r2SCAN with semicore states predicts that an O atom (bonded to 2 In and 1 Ga at 1.84 to 2.14 Å) in InGaZnO4 (amorphous, quench rate = 270 K/ps) (quenched structure 5, no defects) (remark: such values missed their lab check; a learned potential made the glass) has an oxygen-17 quadrupolar coupling C_Q of 6.09 MHz.